Simulation summary

Compound  Space group  System  Method  Remark  Result
alpha-quartz SiO2  P3221  C on Si's site next to C on Si's site, charge +1, C1 symmetry, local vibrational mode: the 4th highest of 5  r²SCAN  its lab check passed, but had no case like this; may lie within the host's longitudinal optical band  harmonic vibrational wavenumber 1290 cm^-1; harmonic wavenumber for ¹²C → ¹³C isotopic substitution at both C sites of the defect 1269 cm^-1; harmonic vibrational frequency with ¹⁸O substituted for ¹⁶O at an O site 1.33 Å from the defect C atom 1279 cm^-1
otherwise clean Si(001)-2×1  -  band of the symmetric Si-H stretch of SiH2 bonded to two Si (one mode per cell) at the reacting site before the step SiH2* → Si* + H2(g) (bridging the two atoms of one dimer (Si and Si)), 2.4 nm² cell  rev-vdW-DF2  -  ω_harm 2121 cm^-1